DFT results

At the HSE level, oxygen vacancy in low-density amorphous InGaZnO₄ (5.53 g/cm³) (168-atom sample no. 1, Fermi level at the conduction band minimum, against ½O2) (remark: a learned potential made the glass; not checked against measurements) shows a minimum formation energy among the sites for charge +2 of 2.44 eV and a minimum formation energy among the sites for charge 0 of 2.55 eV.